Computed values

We ran r2SCAN+rVV10 on pristine a-HfO2 after substitution of S for 10.0 O/nm² (1.20 nm² cell) (remark: a rebuilt layer, which a real surface needn't reach; one patch of a glass that a learned potential made; the slab may be too thin) and found that its Q_Bader (mean) of added S bound to 2 Hf is -1.05 e and its average S–Hf bond length of added S bonded to 2 Hf is 2.425 Å.
When an O atom (bonded to 3 Al at 1.76 to 1.86 Å; 2.9 Å from the defect's centre; 1.3 Å into the amorphous Al2O3 from the interface at the N face (000-1) of Al0.25Ga0.75N) at an O vacancy (charge 0; 3.9 Å into the amorphous Al2O3 from the interface at the N face (000-1) of Al0.25Ga0.75N) in a stack of Al2O3-on-Al0.25Ga0.75N heterostructure with (0001) substrate orientation is calculated with r2SCAN ΔSCF on HSE06 geometries (remark: atoms' shifts narrowly missed their lab check; one small model of the interface; the glass has partly ordered), the defect-induced shift in the O 1s binding energy of the same atom is -0.33 eV.
We ran r2SCAN+rVV10 on tetragonal (P42/nmc) ZrO2 with Al on 3.12% of the cation sites, Ga on 3.12% of the cation sites and compensating vacancies on 1.56% of the O sites (stress-free, one quasi-random Zr30AlGaO63 cell) (remark: not checked against measurements) and found that its arithmetic mean of the Voigt and Reuss bulk moduli is 183 GPa and its arithmetic mean of the Voigt and Reuss shear moduli is 61 GPa.
When a Ga atom (bonded to 5 O; to 4 O without the defect; 3.40 Å from the defect) at interstitial H (charge -1; as H on metal; nearest metals Ga at 1.6 Å, Ga at 2.5 Å, In at 2.7 Å, Ga at 2.9 Å and Ga at 3.4 Å) in amorphous mixed oxide of indium, gallium and zinc in the atomic proportions 1:4:1 is calculated with HSE06 on r2SCAN geometries (remark: such values missed their lab check; a learned potential made the glass; usually not the lowest form at this charge), the ⁷¹Ga quadrupolar coupling constant C_Q is 12.7 MHz.
We ran r2SCAN+rVV10 on ZB GaN containing 16.7% magnesium and 8.33% niobium (cation basis) (stress-free, one quasi-random Ga36Mg8Nb4N48 cell) and found that its effective coordination number around Ga is 3.9, its average bond distance of Ga to its bonded neighbors is 1.948 Å, its effective coordination number around Nb is 3.9, its average bond distance of Nb to its bonded neighbors is 1.947 Å, its effective coordination number around Mg is 3.9 and its average bond distance of Mg to its bonded neighbors is 2.046 Å.
When cyclo[C(CH3)(SiI)CHCHCHCH]* → MeCp* + SiI* on Si-terminated PtSi(011) (b < a < c) is calculated with harmonic transition-state theory on RPBE//rev-vdW-DF2 (remark: the saddle is mainly another motion than the bond's breaking; further bonds break past the saddle), the log10 of the rate constant of the forward reaction in s⁻¹ at 200 °C is 5.3, the log10 of the rate constant of the forward reaction in s⁻¹ at 300 °C is 6.7, the log10 of the rate constant of the forward reaction in s⁻¹ at 400 °C is 7.7 and the log10 of the reverse rate constant in s⁻¹ at 300 °C, per site at unit coverages is 2.9.
We ran B2GP-PLYP-D3(BJ)//ωB97X-D3(BJ) on the gas-phase dissociation Mo(MeCp)(CO)(NO) → Mo(CO)(NO) + MeCp (remark: not checked against measurements; the double hybrid and the other functionals disagree; a ground state's spin is unsure; spin-contaminated) and found that its BDE(0 K) is 5.65 eV.
We ran PBE0-D3(BJ) on gaseous Co(OAc)2 and found that its d(Co-O), centre to ligand is 2.007 Å, its IAO partial charge of the central Co atom is 1.32 e and its Bader charge of the central Co atom is 1.36 e.
When single Au atom on S-deficient freestanding monolayer 1H-NbS2, one S atom removed from the top surface (at the transition state for passing through) is calculated with rev-vdW-DF2, the deformation energy of the sheet is 3.09 eV.
We ran rev-vdW-DF2 on CN on the (321) surface of molybdenum precovered with 9.0 carbon atoms per nm² (1.11 nm² cell) (remark: this method missed its lab check on clean surfaces; the surface itself rearranges; the layer rearranges into a higher form than its reference, and a lower one may exist; the search may have missed a lower arrangement of the layer; may include a further rebuilding of the surface) and found that its formation energy taking CH4(g), NH3(g) and H2(g) as reference states is 1.09 eV and its ΔE_ads relative to the clean surface (positive = weaker adsorption) is 0.73 eV.
We ran ωB97M-V//ωB97X-D3(BJ) on gaseous SnMe3(OPh) (name: trimethyl(phenoxo)tin) and found that its energy of the relaxed cation relative to the cation at the neutral geometry is -0.43 eV.
When the gas-phase ion-pair formation e⁻ + ZnEt(OSiH3) → Zn(OSiH3)⁻ + C2H5⁺ + e⁻ is calculated with B2GP-PLYP-D3(BJ)//ωB97X-D3(BJ) (remark: not checked against measurements), the thermodynamic threshold (T = 0 K) is 9.00 eV.